According to hybrid DFT (HSE06), a (11-20)-oriented film of Mg$_4$Pt$_2$GaGe (about 11 Å thick (on the ordered crystal's own axes), with Ag for the outermost Mg) has a work function of 4.6 eV. According to hybrid DFT (HSE06), a (110)-oriented film of ScPt (about 14 Å thick, with Pd for the outermost Pt) has a work function of 3.6 eV. According to hybrid DFT (HSE06), the hexagonal Ir$_3$Co(11-20) surface (space group P-6m2) (6.7 Å film) (remark: doubtful) has a work function of 4.6 eV. According to DFT (r2SCAN), the tetragonal Sc$_2$Pd$_2$Ag(100) surface (space group P4/mbm) (3.7 Å film) has a work function of 3.8 eV. At the rMS-RPBEl level, a (100)-oriented film of Rh$_2$CoSe$_6$ (about 9 Å thick (on the ordered crystal's own axes), with S for the outermost Se) shows a work function of 5.0 eV. At the DFT (PBEsol) level, a neutral Zr-on-Te antisite (next to 2 Ti and 1 Zr) in a sheet of Zr2TiTe6 (27-atom cell) (remark: doubtful) shows a work function of 4.8 eV. According to r²SCAN+SOC, the (10-11) surface of PdAu2 (space group R-3m) (6.1 Å film) has a work function of 5.1 eV. At the DFT (PBEsol) level, the rhombohedral SrRh$_2$Zn(10-10) surface (space group R-3m) (7.6 Å film) shows a work function of 3.8 eV. According to r²SCAN+D4, the trigonal SrLaZn$_2$Si$_2$(11-20) surface (space group P-3m1) (8.4 Å film) has a work function of 3.3 eV. At the vdW-DF-C09 level, the tetragonal Cu$_2$P(101) surface (space group P4/nmm) (12.2 Å film) shows a work function of 4.7 eV. According to MGGAC, the rhombohedral HfTiNi$_2$(11-20) surface (space group R-3m) (8.3 Å film) has a work function of 4.0 eV. According to DFT (PBEsol), the orthorhombic IrBiS(100) surface (space group Pca2$_1$) (12.3 Å film) has a work function of 4.6 eV. At the hybrid DFT (HSE06) level, a (001) film of Mg4In5Ga (about 14 Å thick (on the ordered crystal's own axes), with Al for the outermost In) shows a work function of 3.9 eV. At the r²SCAN+SOC level, the tetragonal Zr$_4$ZnGa(101) surface (space group P4/mcc) (8.2 Å film) shows a work function of 3.6 eV. At the DFT (PBEsol) level, the orthorhombic lithium tantalate(010) surface (space group Cmcm) (3.8 Å film) shows a work function of 5.6 eV. At the DFT (PBEsol) level, the rhombohedral YFeGe$_2$(11-20) surface (space group R-3m) (4.0 Å film) (remark: not the ground state) shows a work function of 4.4 eV.